Simulation summary

| Crystal | Space group | Case | Functional | Remark | DOS within ~0.2 eV of EF [states/eV per atom] | Strain energy per atom [meV/atom] | Average in-plane normal stress (+ tensile, − compressive) [GPa] |
|---|---|---|---|---|---|---|---|
| SnSe | P3m1 | +1.2% biaxial strain in the (0001) plane | rVV10 | doubtful: it relaxed to a cell whose proportions differ from the given one's by over 8% | 0.050 | 1.127 | 0.547 |
| cubic perovskite BaMoO3 | Pm-3m | +3.6% biaxial strain in the (001) plane | DFT (r2SCAN) | - | 0.433 | 33.47 | 10.99 |